Task: estimate the rev-vdW-DF2 result for the elementary step N<sub>2</sub>H<sub>4</sub>* → NH<sub>2</sub>NH* + H* on C<sub>6</sub>H<sub>6</sub>-covered Mo(110) with 1.1 preadsorbed C<sub>6</sub>H<sub>6</sub> per nm² (periodic surface cell of 1.75 square nanometres) (remark: this method missed its lab check on clean surfaces' barriers).
Answer: E<sub>TS</sub> − E<sub>IS</sub>, with the adsorbed reactant as initial state 0.46 eV and activation barrier for the back reaction starting from separately adsorbed products 1.85 eV

Task: estimate the RPBE//rev-vdW-DF2 result for the reaction Ni(iPr-dad)2* → Ni(iPr-dad)* + iPr-dad* on Ni/Si-terminated NiSi(111) precovered with 0.6 iPr-dad per nm² (1.54 nm² cell, iPr-dad: 1,4-diisopropyl-1,4-diazabutadiene) (remark: the layer rearranges into a higher form than its reference, and a lower one may exist; DFT didn't follow the whole path; the reactant is unbound in this method, so this means little).
Answer: E<sub>TS</sub> − E<sub>IS</sub>, with the adsorbed reactant as initial state 0.70 eV

Task: estimate the optB88-vdW//rev-vdW-DF2 result for decomposition of adsorbed CHN(C)CHCHN to adsorbed CHCHN and adsorbed CHNC on Co/Si-terminated CoSi<sub>2</sub>(110) (remark: the same calculation in rev-vdW-DF2 missed its lab check; the surface itself rearranges; the barrier may be far too high, as the path may not begin at the reactant's lowest pose).
Answer: E<sub>TS</sub> − E<sub>IS</sub>, with the adsorbed reactant as initial state 0.74 eV

Task: estimate the rev-vdW-DF2 result for bond cleavage in HCOOH* to yield CHOH* and O* on Rh(111) with an acetylacetonate adlayer of 1.9 ligands nm⁻² (1.57 nm² cell, acac: acetylacetonate) (remark: this method missed its lab check on clean surfaces' barriers; the barrier may be too high, as the path starts above the reactants' lowest state).
Answer: E<sub>TS</sub> − E<sub>IS</sub>, with the adsorbed reactant as initial state 1.11 eV, activation barrier for the back reaction starting from separately adsorbed products 0.91 eV and energy of the activated complex relative to the reactant in the gas phase 0.31 eV

Task: estimate the r2SCAN+rVV10//rev-vdW-DF2 result for the reaction CH3N(CH2)CH2* → CH2N(CH2)CH2* + H* on Al/Cu-terminated η2-CuAl(001) (axes b < c < a) (remark: the same calculation in rev-vdW-DF2 missed its lab check).
Answer: E<sub>TS</sub> − E<sub>IS</sub>, with the adsorbed reactant as initial state 1.48 eV

Q: What does RPBE//rev-vdW-DF2 give for the WSi<sub>2</sub>(112) surface reaction WOF<sub>4</sub>* → WF<sub>4</sub>* + O* (tetragonal structure, Si-terminated slab, 14.5 at./nm² of preadsorbed Si) (periodic surface cell of 1.24 square nanometres) (remark: an adsorbed state may be short-lived; the search may have missed a lower arrangement of the layer; only an estimate, as no saddle converged)?
A: The E<sub>TS</sub> − E<sub>IS</sub>, with the adsorbed reactant as initial state is 1.00 eV.

Task: estimate the RPBE//rev-vdW-DF2 result for the IrO(CH<sub>2</sub>CHCH<sub>2</sub>)* fragmentation step giving IrO* + CH<sub>2</sub>CHCH<sub>2</sub>* on an Ir(100) slab (remark: DFT didn't follow the whole path).
Answer: E<sub>TS</sub> − E<sub>IS</sub>, with the adsorbed reactant as initial state 1.17 eV

Task: estimate the rev-vdW-DF2 result for the reaction CH<sub>3</sub>CH<sub>2</sub>I* → CH<sub>3</sub>CHI* + H* on Ru(0001) precovered with 0.6 p-cymene per nm² (1.59 nm² cell, cymene: p-cymene) (remark: this method missed its lab check on clean surfaces' barriers; only an estimate, as no saddle converged; further bonds break past the saddle; the top lies below the separated reactants or products).
Answer: E<sub>TS</sub> − E<sub>IS</sub>, with the adsorbed reactant as initial state 0.42 eV and activation barrier for the back reaction starting from separately adsorbed products -1.08 eV

Task: estimate the rev-vdW-DF2 result for the reaction Hf(cyclo[CCHCHCHCH])CpCl* → Hf(cyclo[CCHCHCHCH])Cl* + (Cp)* on Hf/N-terminated HfN(100) (remark: this method missed its lab check).
Answer: E<sub>TS</sub> − E<sub>IS</sub>, with the adsorbed reactant as initial state 1.11 eV

Task: estimate the rev-vdW-DF2 result for splitting of chemisorbed AlH<sub>3</sub>Cl into adsorbed AlH<sub>3</sub> and a chlorine adatom on Al-terminated Ni<sub>2</sub>Al<sub>3</sub>(10-11) (remark: this method missed its lab check).
Answer: E<sub>TS</sub> − E<sub>IS</sub>, with the adsorbed reactant as initial state 0.28 eV

Task: estimate the optB88-vdW//rev-vdW-DF2 result for dissociation of adsorbed Ti(C<sub>6</sub>H<sub>6</sub>)<sub>2</sub> into adsorbed Ti(C<sub>6</sub>H<sub>6</sub>) and C<sub>6</sub>H<sub>6</sub> on the Si-terminated (111) surface of C54 TiSi<sub>2</sub> carrying 5.5 I atoms per nm² (periodic surface cell of 1.82 square nanometres) (remark: the same calculation in rev-vdW-DF2 missed its lab check on clean surfaces' barriers; DFT didn't follow the whole path).
Answer: E<sub>TS</sub> − E<sub>IS</sub>, with the adsorbed reactant as initial state 0.29 eV and energy of the activated complex relative to the reactant in the gas phase -1.13 eV

Task: estimate the optB88-vdW//rev-vdW-DF2 result for the reaction Ni(CH2CHCH2)2* → Ni(CH2CHCH2)(CH2CHCH)* + H* on Al/Ni-terminated NiAl(110) precovered with 2.1 CH3CH(CH2)CH3 per nm² (0.94 nm² cell) (remark: the same calculation in rev-vdW-DF2 missed its lab check on clean surfaces' barriers).
Answer: E<sub>TS</sub> − E<sub>IS</sub>, with the adsorbed reactant as initial state 0.38 eV, energy of the activated complex relative to the reactant in the gas phase -0.47 eV and change in apparent activation energy relative to the clean surface, both measured from the gas phase -0.25 eV

Task: estimate the RPBE//rev-vdW-DF2 result for the reaction RhCl(CO)2* → Rh(CO)2* + Cl* on Si-terminated MnP-type RhSi(011) (axes b < a < c) precovered with 7.6 Cl per nm² (periodic surface cell of 1.58 square nanometres) (remark: the layer rearranges into a higher form than its reference, and a lower one may exist; an adsorbed state may be short-lived; the reactant is unbound in this method, so this means little; the top lies below the separated reactants or products).
Answer: E<sub>TS</sub> − E<sub>IS</sub>, with the adsorbed reactant as initial state -0.02 eV

Task: estimate the r2SCAN+rVV10//rev-vdW-DF2 result for the reaction AlH3(N(CH3)3)* → AlH3* + N(CH3)3* on Al/Ir-terminated IrAl(110) precovered with 2.9 CH2CHCH2 per nm² (periodic surface cell of 1.02 square nanometres) (remark: the same calculation in rev-vdW-DF2 missed its lab check on clean surfaces' barriers; a bond is so stretched that an adsorbate may be little more than its pieces; the barrier may be far too high, as the path may not begin at the reactant's lowest pose; only an estimate, as no saddle converged).
Answer: E<sub>TS</sub> − E<sub>IS</sub>, with the adsorbed reactant as initial state 0.87 eV

Q: What does rev-vdW-DF2 give for the reaction Cu(C2H5)* → Cu* + C2H5* on Al/Cu-terminated θ-CuAl2(101) (remark: this method missed its lab check)?
A: The E<sub>TS</sub> − E<sub>IS</sub>, with the adsorbed reactant as initial state is 0.02 eV.

Q: What does rev-vdW-DF2 give for HCl(ads) → Cl(ads) + H(ads) on NiSi<sub>2</sub>(111) (Si termination) with 10.4 Si nm⁻² preadsorbed (periodic surface cell of 1.15 square nanometres) (remark: this method missed its lab check on clean surfaces' barriers)?
A: The E<sub>TS</sub> − E<sub>IS</sub>, with the adsorbed reactant as initial state is 0.08 eV, the activation barrier for the back reaction starting from separately adsorbed products is 1.69 eV, the energy of the activated complex relative to the reactant in the gas phase is -0.33 eV and the change in apparent activation energy relative to the clean surface, both measured from the gas phase is -0.38 eV.

Q: What does rev-vdW-DF2 give for the surface reaction SiHCl<sub>3</sub>* → SiHCl<sub>2</sub>* + Cl* on silicon-terminated Mo<sub>3</sub>Si(110) precovered with 3.7 PF<sub>3</sub>/nm² (periodic surface cell of 1.35 square nanometres) (remark: this method missed its lab check on clean surfaces' barriers; a lower path, on which other bonds change too, may exist)?
A: The E<sub>TS</sub> − E<sub>IS</sub>, with the adsorbed reactant as initial state is 0.66 eV and the activation barrier for the back reaction starting from separately adsorbed products is 1.10 eV.

Q: What does RPBE//rev-vdW-DF2 give for the dissociation of SiHN(CH<sub>2</sub>CH(CH<sub>3</sub>)(O))(CH<sub>3</sub>)<sub>2</sub>* into SiN(CH<sub>2</sub>CH(CH<sub>3</sub>)(O))(CH<sub>3</sub>)<sub>2</sub>* and H* on Ni(111)?
A: The E<sub>TS</sub> − E<sub>IS</sub>, with the adsorbed reactant as initial state is 0.42 eV.

Q: What does r2SCAN+rVV10//rev-vdW-DF2 give for the reaction Zr(CH3O)(MeCp)2(CH3)* → Zr(MeCp)2(CH3)* + CH3O* on Al-terminated D023-ZrAl3(110) (remark: the same calculation in rev-vdW-DF2 missed its lab check; the barrier may be too low, as DFT didn't follow the whole path)?
A: The E<sub>TS</sub> − E<sub>IS</sub>, with the adsorbed reactant as initial state is 0.81 eV and the energy of the activated complex relative to the reactant in the gas phase is -0.61 eV.